First-principles data

SeTeZr in P3m1 by HSE06 -> DOS near E_F (about ±0.2 eV) 0.147 states/eV per atom